hexagonal Cr$_{5}$TaN$_{6}$ (P$\bar{6}$m2); PBEsol; average DOS within approximately ±0.4 eV of the Fermi level 0.654 states/eV per atom
Ni$_{2}$AsI, two-dimensional crystal; PBEsol; average DOS within approximately ±0.2 eV of the Fermi level 1.366 states/eV per atom; spin polarization around the Fermi energy -10.94 %; maximum site-projected spin moment 0.383 μB
tetragonal BST50 (P4mm), +1.5% biaxial strain in the (001) plane; PBEsol (remark: doubtful); hole conductivity effective mass (directional harmonic mean) 1.162 mₑ
hexagonal MoScAs$_{2}$ (P$\bar{6}$m2), at 7.5 GPa; PBEsol; cell volume per atom 17.1 Å³ per atom
α-zirconium nitride bromide, on the lattice of ZrNI; PBE+D3(BJ); compression modulus 18 GPa
tetragonal InSc$_{2}$Y$_{2}$N$_{5}$ (I4/mmm); PBE; calculated E$_{g}$ 0.32 eV
Hf3Ta2NbC6 (C2/m), +1% biaxial strain in the (001) plane; PET-MAD-S 1.6 (machine-learned potential); energy relative to the unstrained structure 3.213 meV/atom; ⟨σ$_{∥}$⟩ (tension positive) 4.376 GPa
rhombohedral Ni$_{3}$CoSi$_{8}$ (R$\bar{3}$m), +1% biaxial strain in the (0001) plane; PBE; average DOS within approximately ±0.4 eV of the Fermi level 0.240 states/eV per atom; energy relative to the unstrained structure 2.289 meV/atom; ⟨σ$_{∥}$⟩ (tension positive) 2.899 GPa
orthorhombic ordered Ge$_{0.25}$Si$_{0.75}$O$_{2}$ (Immm); HSE06; calculated smallest direct gap 5.788 eV
monoclinic Ni$_{7}$IrGe$_{2}$Si$_{6}$ (Pm); PBE; formation energy -0.47 eV atom⁻¹
YFe3 (R-3m), +1.5% uniaxial strain along [0001], other dimensions held; r2SCAN; average nearest-neighbor distance 2.618 Å; smallest first-neighbour distance of yttrium 2.998 Å; longest Y–neighbour distance in the first coordination sphere 3.512 Å
Ga6P5As (P-4m2), -0.5% uniaxial strain along [100]; PET-MAD-S 1.6 (machine-learned potential); cell volume per atom 20.6 Å³ per atom